Crystal  Space group  Case  Functional  Remark  Result
Cu2Fe4V6O17  Cm  -  PBE+U  -  volume 14.6 Å³ per atom
cubic perovskite LaAlO3  -  -2% [110] uniaxial strain  DFT (PBEsol)  -  mean electron mass 0.50 electron masses
Ir4InAlB4  C2/m  -  vdW-DF2  doubtful: it includes the strain energy of another functional's geometry  energy of formation -0.11 eV per atom
V2NbMoO8  Cmmm  -  DFT (PBE)  -  net moment 0.33 μB per atom
CuInSnO4  Pmc2_1  pressure: 7.5 GPa  MACE-MPA-0 (machine-learned potential)  -  volume 11.7 Å³ per atom
ordered Mg0.75Zn0.25O  R-3m  -  WC  -  calculated smallest direct gap 3.319 eV
Al4B4P5As3  P3m1  -  DFT (PBE)  -  volume 17.0 Å³ per atom
HfSnS4  I2_12_12_1  -  DFT (PBE)  -  energy of formation -0.81 eV per atom